{"compound": "a-InSnZnO_x (In:Sn:Zn = 3:1:2)", "method": "DFT (r2SCAN)", "remark": "a learned potential made the glass; not checked against measurements", "share of Sn atoms with coordination number 5 [%]": 18, "share of Sn atoms with coordination number 6 [%]": 82}
{"compound": "a-InSnO_x (In:Sn = 9:1)", "method": "DFT (r2SCAN)", "remark": "a learned potential made the glass; not checked against measurements", "share of Sn atoms with coordination number 5 [%]": 14, "share of Sn atoms with coordination number 6 [%]": 86}